First-principles data

formula  symmetry  case  method  result
CdZnO2  P3m1  (11-20) surface, 16.8 Å film  PBEsol0  calculated electronic band gap 2.46 eV
Al2Ni  #71  (001)-oriented surface, 12.0 Å thin film  DFT-PBEsol  work function 4.17 eV